First-principles data

1. NiRuNbHf (space group P4mm): SevenNet-l3i5 (machine-learned potential) formation energy -0.38 eV/atom
2. Fe5MnSi2 (space group P-4m2): PBEsol formation energy -0.37 eV/atom
3. AlAuF5 (space group P4/n): r²SCAN+D3(BJ) formation energy -2.42 eV/atom
4. tantalum monoxide (space group I-4m2): RPA@r²SCAN formation energy -1.45 eV/atom
5. SnIn2Se (space group Pmn2_1): PET-OMAD-S (machine-learned potential) formation energy -0.16 eV/atom
6. MoNb2Ta3C6 (space group P3m1): r2SCAN formation energy -0.58 eV/atom
7. SnZr4S10 (space group C2/m): PET-OMAD-S+D3(BJ) (machine-learned potential) formation energy -1.45 eV/atom
8. Ag5CuLa4 (space group Amm2): PBEsol formation energy -0.22 eV/atom
9. ordered Hg0.25Cd0.75S0.5Se0.5 (space group R3m): r2SCAN formation energy -0.63 eV/atom
10. AlZr5C2 (space group P-6m2): optB88-vdW (remark: doubtful: it includes the strain energy of another functional's geometry) formation energy -0.63 eV/atom
11. MgCs2ClI3 (space group Immm): PET-OMat-S (machine-learned potential) formation energy -1.62 eV/atom
12. GaCoVRu (space group F-43m): r²SCAN+rVV10 formation energy -0.38 eV/atom
13. Ta3C4 (space group Immm): PBEsol (remark: doubtful: the cell's symmetry or starting geometry may have kept it from a lower structure) formation energy 0.27 eV/atom
14. KAcFeH6 (space group P3m1): mBEEF (remark: doubtful: it relaxed to a cell whose proportions differ from the given one's by over 8%) formation energy -0.38 eV/atom
15. KNp2Se6 (space group Immm): r²SCAN-L (remark: doubtful: it includes the strain energy of another functional's geometry) formation energy -1.30 eV/atom
16. Co5Cu (space group Cmmm): mBEEF (remark: doubtful: it includes the strain energy of another functional's geometry) formation energy -0.02 eV/atom
17. Ga6SbN2As5 (space group Cm): PET-OMat-S (machine-learned potential) formation energy -0.06 eV/atom
18. Ag2Cu3Rh4 (space group Imm2): PBEsol formation energy 0.19 eV/atom
19. Al2CuNi (space group P4/mmm): BEEF-vdW formation energy -0.44 eV/atom
20. NiSi2 (space group Fm-3m): LDA formation energy -0.45 eV/atom [expt.: formation enthalpy -20.7 kcal/mol (CaF2 type)]
21. NiCo2W (space group I-4m2): r2SCAN formation energy 0.07 eV/atom
22. ordered Rb0.25Li0.75GaH (space group Pm): WC (remark: doubtful: it includes the strain energy of another functional's geometry) formation energy -0.22 eV/atom
23. Al7NP3As3 (space group R3m): PBEsol formation energy -0.47 eV/atom
24. KTlPb2Br6 (space group R3): PET-OMAD-S (machine-learned potential) formation energy -1.16 eV/atom
25. Ni3PtFe2Mn4 (space group P4mm): rMS-RPBEl (remark: doubtful: it includes the strain energy of another functional's geometry) formation energy -0.03 eV/atom
26. HgBeGe2As4 (space group Ama2): SOGGA11 (remark: doubtful: it includes the strain energy of another functional's geometry) formation energy -0.01 eV/atom
27. PtNiNb (space group Pma2): LDA (remark: doubtful: it includes the strain energy of another functional's geometry) formation energy -0.29 eV/atom
28. Ir4FeRu (space group Pmmm): SevenNet-0 (machine-learned potential) formation energy 0.05 eV/atom
29. Fe7Ni (space group Pmmm): HSE06 formation energy -0.09 eV/atom
30. Ag2GeS3 (space group Cc): r2SCAN (remark: doubtful: it includes the strain energy of another functional's geometry) formation energy -0.29 eV/atom [expt.: Ag2GeS3 (Cmc21): formation enthalpy -198 kJ/mol (298 K, EMF)]
31. Zr2MnIr2RuAl2 (space group P-4m2): MACE-MPA-0 (machine-learned potential) formation energy -0.71 eV/atom
32. TiPtO4 (space group P2/m): r²SCAN+D3(BJ) formation energy -2.00 eV/atom